First-principles data

Compound, Case, Theory, Remark, Result
α-cristobalite SiO2(101) with 4.9 single silanols per nm², "etch step (*O)3Si(CH3) + HCl(g) → (*O)3SiCl + CH4(g) (HCl replacing CH3), 1.63 nm² cell", r²SCAN+rVV10, -, slab HOMO energy vs. vacuum before the reaction step -7.98 eV; lowest unoccupied level of the slab relative to the vacuum level before reaction -1.35 eV; dipole change Δμ per cell along the outward surface normal (TS minus starting surface) -0.35 e Å
H:Si(110) surface, "reaction CH3(g) + H* → CH4(g) (abstraction by a radical) at a surface Si atom, A_cell = 1.25 nm²", r²SCAN+rVV10, "its k-points omit Γ, so the gap may be too wide", "slab HOMO energy vs. vacuum before reaction -5.30 eV; slab LUMO energy relative to vacuum before the reaction step -3.23 eV; highest occupied orbital energy E_HOMO of the reacted slab (vacuum level at zero, any gaseous product desorbed) -5.06 eV"
amorphous Si3N4 with 4.3 NH2 and 4.3 NH per nm², "etch step (*N)SiF3 + HF(g) → *NH + SiF4(g) (HF breaking the last Si-N back bond; once the site has reacted with 2 HF; the site also has a dative bond to *NH2), at the Si that starts bonded to F at 1.61, F at 1.61, F at 1.63, N at 1.73 and N at 2.15 Å, whose 1.73 Å bond breaks, 1.16 nm² cell", r²SCAN+rVV10, "its edge-sharing tetrahedra may be unusually reactive; one patch of a glass that a learned potential made; one site of one small amorphous model; the surface is metastable, as it has a lower form", "top of the slab's occupied states relative to vacuum at the end of the step, with any evolved gas removed -4.64 eV; vacuum-referenced energy of the slab's lowest unoccupied state after reaction and desorption of any volatile product -0.78 eV; outward dipole difference per cell, μ_final − μ_initial, between the surfaces after and before the step, with any gaseous product desorbed 0.18 e Å"